Simulation summary

| crystal | symmetry | case | functional | spin density integrated over the atom's Voronoi cell [electrons] |
|---|---|---|---|---|
| monoclinic hafnium oxide | No. 14 | (Ca_Hf + W_Hf) complex, charge -2, spin 1, about C1 symmetry, nucleus: Hf with 7 O at 2.04 to 2.24 Å, 3.4 Å from the atom with the most spin | PBEsol on HSE06 geometries | 0.012 |
| 4H-silicon carbide | - | (B_Si + Cl_C) complex, 4H polytype, charge +1, spin 1/2, on the hexagonal site of C and the quasi-cubic site of Si, about C1 symmetry, nucleus: Si with 3 C at 1.83 Å, 1 Cl at 2.48 Å and 3 Si at 2.64 Å, with the most spin | PBEsol on HSE06 geometries | 0.257 |